* monoclinic hafnium oxide in P21/c, tantalum incorporated on the hafnium sublattice next to nitrogen incorporated on the oxygen sublattice (Ta(Hf)–N(O)), charge -1, spin 1/2, on the O site with 4 Hf at a mean 2.20 Å, about C1 symmetry, nucleus: Ta with 6 O at 2.05 to 2.24 Å and 1 N at 2.12 Å, part of the defect and with the most spin: DD-PBE0 on HSE06 geometries (remark: transition-metal guests' couplings missed their lab check; the orbital term is left out, and may be large; the isotropic part lacks core polarization) axial ¹⁸¹Ta hyperfine coupling b (A∥ = a + 2b) -66.3 MHz